First-principles data

Compound  Space group  Method  Result
CdI2-type VCl₂  -  r²SCAN+rVV10  exfoliation energy 13.8 meV/Å²
ZrBrCl  P-3m1  r²SCAN+D4  magnetic moment 0.00 μB per atom
ZrRuSb(100) surface  F4̄3m  r²SCAN+rVV10  surface energy 1.67 J/m²
MgO: MgO with 1 C, 1 O and 3 H added, and 1 Mg removed, in charge state +1, structure 87241d  -  Ours   (PBEsol)  energy from the start -0.02 eV